the gas-phase dissociative electron attachment e⁻ + HfCpMe3 → HfMe3 + Cp⁻ by PBE0-D3(BJ)//ωB97X-D3(BJ) (remark: not checked against measurements) => thermochemical threshold Eth(0 K) 2.84 eV
gas-phase dissociative ionization e⁻ + Ta(SiMe3)F4 → Ta(SiMe3)F3 + F⁺ + 2 e⁻ by r2SCAN-D4//ωB97X-D3(BJ) (remark: not checked against measurements) => thermochemical threshold Eth(0 K) 23.73 eV
the gas-phase dissociative ionization e⁻ + HSCH2CH2SH → HSCHCH2SH⁺ (rearranged) + H + 2 e⁻, parent molecule: 1,2-ethanedithiol by ωB97M-V//ωB97X-D3(BJ) (remark: not checked against measurements) => thermochemical threshold Eth(0 K) 10.80 eV
electron-induced fragmentation of a free Al(OAc)2 molecule into Al(OAc) + OAc⁺ + 2e⁻ with the ion in a rearranged structure by ωB97M-V//ωB97X-D3(BJ) (remark: not checked against measurements) => thermochemical threshold Eth(0 K) 11.33 eV
reaction SnCl4(PH3)(g) + e⁻ → SnCl4(g) + PH3⁺(g) + 2e⁻ by ωB97M-V//ωB97X-D3(BJ) (remark: not checked against measurements) => thermochemical threshold Eth(0 K) 9.90 eV
process GeF3Cl(g) + e⁻ → GeF3(g) + Cl⁺(g) + 2e⁻ by PBE0-D3(BJ)//ωB97X-D3(BJ) (remark: not checked against measurements) => thermochemical threshold Eth(0 K) 16.90 eV
the gas-phase ion-pair formation e⁻ + IrOCl → IrO⁺ + Cl⁻ + e⁻ by ωB97M-V//ωB97X-D3(BJ) (remark: not checked against measurements) => thermochemical threshold Eth(0 K) 9.77 eV
gas-phase dissociative ionization e⁻ + PMe2(NCO) → PMe2⁺ + NCO + 2 e⁻ by PBE0-D3(BJ)//ωB97X-D3(BJ) (remark: not checked against measurements) => thermochemical threshold Eth(0 K) 11.81 eV
gas-phase dissociative electron attachment e⁻ + Si(iPr)Cl2 → Si(iPr)Cl + Cl⁻ by r2SCAN-D4//ωB97X-D3(BJ) (remark: not checked against measurements) => thermochemical threshold Eth(0 K) 0.17 eV
gas-phase dissociative electron attachment e⁻ + NiCl2(NHMe2) → NiCl2⁻ + HNMe2 by ωB97M-V//ωB97X-D3(BJ) (remark: not checked against measurements) => thermochemical threshold Eth(0 K) -1.54 eV
electron-impact fragmentation of MoFCl5 gas into the cation MoFCl4⁺ and the atomic anion Cl⁻ by ωB97M-V//ωB97X-D3(BJ) (remark: not checked against measurements) => thermochemical threshold Eth(0 K) 6.94 eV
gas-phase dissociative ionization e⁻ + ZnPh → Zn + Ph⁺ + 2 e⁻ by r2SCAN-D4//ωB97X-D3(BJ) (remark: not checked against measurements) => thermochemical threshold Eth(0 K) 9.30 eV